[r²SCAN] NbCrNi14 [P4/mmm], neutral Nb-on-Ni antisite (site 5 of 5), 32-atom cell, from the pure elements (remark: doubtful): defect formation energy = 0.0 eV